Calculations on interstitial boron near the interface between amorphous Al₂O₃ and the underlying amorphous InGa₃Zn₂O₈ (1.4 Å into the amorphous InGa3Zn2O8 from interface 2, bonded to 4 O at charge +3, bonded to 1 Ga + 2 O at charge +1) with TASK (remark: one site in one model; a metastable level in HSE06; the glass itself may hold the carrier; includes a wider rearrangement of the stack; the defect moves or rebonds away from this site; the same calculation in HSE06 missed its lab check) yield a thermodynamic charge-state transition energy (+2/+1) measured from the valence band top of amorphous InGa₃Zn₂O₈ of 0.61 eV.